Simulation summary

Task: estimate the PBEsol result for AlIn3Sb3N (R3m).
Answer: E_f 0.04 eV per atom

Task: estimate the MACE-MPA-0 (machine-learned potential) result for B4P3N (Cm).
Answer: isotropic shear modulus μ (Hill approximation) 93.38 GPa, Hill Young's modulus EH 236.4 GPa, maximum zone-centre phonon frequency ω_max of the modelled cell 567.7 cm⁻¹, formation energy referenced to the P63mc phases of BN and BP 351.3 meV per atom, νH 0.266 and estimated Vickers hardness (empirical correlation) 14.10 GPa

Task: estimate the LDA result for the (111) surface of vacancy-ordered double perovskite Rb2SnBr6 (Fm-3m) (6.4 Å film).
Answer: electron affinity χ 4.98 eV

Task: estimate the LDA result for the (11-20) surface of In2NAs (R3m) (3.9 Å film).
Answer: calculated direct gap Eg,dir 1.485 eV